Calculated properties

Ir₂Ni₅Mo₂ (No. 2) / r²SCAN / reflectivity (450 nm): 67 % / reflectivity (550 nm): 65 % / reflectivity (633 nm): 65 % / reflectivity (650 nm): 65 %